{"formula": "TiMo2Co2Si3", "sg": "Cmcm", "case": "at 2 GPa", "xc": "r2SCAN+rVV10", "calculated energy band gap [eV]": 0.00}